## amorphous phase of InGaZnO4 (3 K/ps quench), In atom (neighbours O at 2.06, 2.07, 2.09, 2.19 and 2.23 Å; nearest metal Zn at 3.00 Å), quenched structure 2, no defects
HSE06 ΔSCF on r2SCAN geometries results
remark: not checked against measurements; a learned potential made the glass
In 3d chemical shift in binding energy, referenced to the average of all In sites in the defect-free film: -0.08 eV

## amorphous In-Ga-Zn oxide (In:Ga:Zn = 1:3:2), In atom (neighbours O at 2.05, 2.11, 2.19, 2.21, 2.27 and 2.39 Å; nearest metal Ga at 2.99 Å), defect-free, quenched sample 2
HSE06 ΔSCF on r2SCAN geometries results
remark: not checked against measurements; a learned potential made the glass
In 3d chemical shift in binding energy, referenced to the average of all In sites in the defect-free film: -0.33 eV

## amorphous InGaZnO_x (In/Ga/Zn molar ratio 5/1/3), In atom (with a share of the trapped electrons; neighbours O at 2.09, 2.11 and 2.19 Å; nearest metal In at 2.81 Å; 3.85 Å from the defect) at interstitial H (charge -1; as a hydroxyl; nearest metals Zn at 2.4 Å, Ga at 2.5 Å, In at 2.6 Å, In at 2.7 Å and In at 2.8 Å)
HSE06 ΔSCF on r2SCAN geometries results
remark: not checked against measurements; a learned potential made the glass; metals trap two of the electrons, and in HSE06 such forms are almost never as stable as charge +1; without the cell's charged background, about 0.2 eV higher per unit of positive charge
In 3d chemical shift in binding energy, referenced to the average of all In sites in the defect-free film: -0.42 eV

## indium zinc oxide (amorphous, 2 In per 1 Zn), In atom (with a share of the trapped electrons; neighbours O at 2.08, 2.13 and 2.13 Å; nearest metal In at 2.71 Å; 3.49 Å from the defect) at interstitial H (charge -1; as a hydroxyl; nearest metals Zn at 2.2 Å, In at 2.6 Å, Zn at 2.9 Å, In at 3.1 Å and In at 3.1 Å)
HSE06 ΔSCF on r2SCAN geometries results
remark: not checked against measurements; a learned potential made the glass; the structure isn't a minimum in HSE06; it may ionize in a larger cell; metals trap two of the electrons, and in HSE06 such forms are almost never as stable as charge +1; includes a lasting rearrangement of the glass; without the cell's charged background, about 0.2 eV higher per unit of positive charge
In 3d chemical shift in binding energy, referenced to the average of all In sites in the defect-free film: -0.04 eV

## amorphous InGaZnO_x (In/Ga/Zn molar ratio 2/1/1), In atom (neighbours O at 2.08, 2.14, 2.19, 2.19, 2.22 and 2.38 Å; nearest metal Zn at 3.18 Å), quenched structure 1, no defects
r2SCAN ΔSCF results
remark: not checked against measurements; a learned potential made the glass
In 3d chemical shift in binding energy, referenced to the average of all In sites in the defect-free film: -0.25 eV

## amorphous InGaZnO_x (In/Ga/Zn molar ratio 2/2/1), In atom (neighbours O at 2.15, 2.18, 2.18, 2.18 and 2.31 Å; H at 1.89 Å; nearest metal Ga at 3.02 Å; 1.89 Å from the defect) at interstitial H (charge -1; as H on metal; nearest metals In at 1.9 Å, In at 1.9 Å, Zn at 3.0 Å, Ga at 3.3 Å and In at 3.4 Å)
r2SCAN ΔSCF results
remark: not checked against measurements; a learned potential made the glass; usually not the lowest form at this charge; without the cell's charged background, about 0.2 eV higher per unit of positive charge
In 3d chemical shift in binding energy, referenced to the average of all In sites in the defect-free film: -0.06 eV

## amorphous InGaZnO_x (In/Ga/Zn molar ratio 4/2/3), In atom (neighbours O at 2.10, 2.11, 2.16, 2.38 and 2.40 Å; H at 1.88 Å; nearest metal Zn at 2.82 Å; 1.88 Å from the defect) at interstitial H (charge -1; as H on metal; nearest metals In at 1.9 Å, Ga at 2.0 Å, Ga at 2.1 Å, Ga at 2.8 Å and Zn at 3.4 Å)
r2SCAN ΔSCF results
remark: not checked against measurements; a learned potential made the glass; usually not the lowest form at this charge; without the cell's charged background, about 0.2 eV higher per unit of positive charge
In 3d chemical shift in binding energy, referenced to the average of all In sites in the defect-free film: -0.09 eV

## amorphous form of In2O3, In atom (with a share of the trapped electrons; neighbours O at 2.08, 2.12, 2.31 and 2.39 Å; nearest metal In at 2.80 Å; 1.97 Å from the defect) at an O vacancy (charge 0; the missing O was bonded to 4 In; nearest metals In at 1.8 Å, In at 2.0 Å, In at 2.6 Å, In at 3.0 Å and In at 3.7 Å)
r2SCAN ΔSCF results
remark: not checked against measurements; a learned potential made the glass; it may ionize in a larger cell
In 3d chemical shift in binding energy, referenced to the average of all In sites in the defect-free film: -0.16 eV

## indium gallium oxide (amorphous, 3 In per 1 Ga), In atom (with a share of the trapped electrons; neighbours O at 2.07, 2.14 and 2.15 Å; nearest metal In at 2.87 Å; 1.81 Å from the defect) at an O vacancy (charge 0; the missing O was bonded to 4 In; nearest metals In at 1.8 Å, In at 2.2 Å, In at 2.3 Å, In at 2.4 Å and Ga at 3.6 Å)
r2SCAN ΔSCF results
remark: not checked against measurements; a learned potential made the glass
In 3d chemical shift in binding energy, referenced to the average of all In sites in the defect-free film: -0.32 eV

## indium zinc oxide (amorphous, 1 In per 5 Zn), In atom (with a share of the trapped electrons; neighbours O at 2.08, 2.13 and 2.18 Å; nearest metal In at 2.98 Å; 1.76 Å from the defect) at an O vacancy (charge 0; the missing O was bonded to 3 In; nearest metals In at 1.8 Å, In at 1.9 Å, In at 2.3 Å, Zn at 3.1 Å and Zn at 3.2 Å)
LAK ΔSCF on r2SCAN geometries results
remark: not checked against measurements; a learned potential made the glass
In 3d chemical shift in binding energy, referenced to the average of all In sites in the defect-free film: -0.09 eV

## amorphous In-Zn oxide (In:Zn = 1:3), In atom (with a share of the trapped electrons; neighbours O at 2.11, 2.12, 2.16, 2.36 and 2.44 Å; nearest metal In at 2.79 Å; 4.25 Å from the defect) at interstitial H (charge -1; as a hydroxyl; nearest metals Zn at 2.4 Å, Zn at 2.5 Å, Zn at 2.6 Å, Zn at 2.6 Å and Zn at 2.7 Å)
HSE06 ΔSCF on r2SCAN geometries results
remark: not checked against measurements; a learned potential made the glass; it may ionize in a larger cell; metals trap two of the electrons, and in HSE06 such forms are almost never as stable as charge +1; without the cell's charged background, about 0.2 eV higher per unit of positive charge
In 3d chemical shift in binding energy, referenced to the average of all In sites in the defect-free film: -0.57 eV

## amorphous InGaZnO_x (In/Ga/Zn molar ratio 10/1/1), In atom (with a share of the trapped electrons; neighbours O at 2.08, 2.11 and 2.17 Å; nearest metal In at 2.69 Å; 2.64 Å from the defect) at an O vacancy holding one H (charge -1; as H on metal; the missing O was bonded to 3 In; nearest metals In at 2.1 Å, In at 2.2 Å, In at 2.3 Å, In at 2.6 Å and In at 3.6 Å)
LAK ΔSCF on r2SCAN geometries results
remark: not checked against measurements; a learned potential made the glass; it may ionize in a larger cell; metals trap two of the electrons, and in HSE06 such forms are almost never as stable as charge +1; without the cell's charged background, about 0.2 eV higher per unit of positive charge
In 3d chemical shift in binding energy, referenced to the average of all In sites in the defect-free film: -0.18 eV